{"formula": "perovskite GdVO3(001)", "case": "5.3 Å thick film", "xc": "PBEsol", "remark": "not the ground state", "surface energy [J/m2]": 1.42}
{"formula": "MgZrGe2O7", "sg": "C2", "case": "neutral hydrogen in an interstitial position, 33-atom simulation cell", "xc": "HSE06", "remark": "doubtful: two programs disagree under PBEsol", "largest spin moment on one atom [μB]": 0.663}
{"formula": "Ca2IrO4", "sg": "Cmmm", "xc": "PBEsol", "calculated band gap [eV]": 0.00}
{"formula": "In3Ga4P5As2", "sg": "R3m", "case": "Si substituting for Ga (site 3 of 4), 1 in 12", "xc": "LDA", "remark": "doubtful: it includes the strain energy of another functional's geometry", "substitution energy [eV]": 1.18}
{"formula": "InSbSe3", "sg": "Cmc21", "case": "sheet, 1 layer", "xc": "r2SCAN+D3(BJ)", "electron effective mass [m_e]": 0.26}
{"formula": "KTlSe2(100)", "sg": "I4/mcm", "case": "12.0 Å thick film", "xc": "HSE06", "calculated band gap [eV]": 2.22}
{"formula": "AuAlS2", "sg": "P2/c", "xc": "DD-PBE0", "calculated widest gap near the Fermi level [eV]": 1.272, "calculated gap between filled and empty levels [eV]": 1.272}
{"formula": "Hf6BGe2", "sg": "P31m", "xc": "LDA", "density of states within about 0.4 eV of the Fermi level [states/eV per atom]": 0.714}
{"formula": "Ni2CuAl(100)", "sg": "I-4m2", "case": "3.6 Å thick film", "xc": "r2SCAN", "work function [eV]": 4.48}
{"formula": "SiC", "case": "two-dimensional crystal", "xc": "HSE06", "ionization potential [eV]": 5.49}
{"formula": "Ti6TaIn5", "sg": "Cmmm", "xc": "r2SCAN", "formation energy [eV/atom]": -0.20}
{"formula": "Mg2Cd3S3Se2", "sg": "R3m", "case": "(11-20) surface, 4.1 Å film", "xc": "PBEsol", "electron affinity [eV]": 3.65}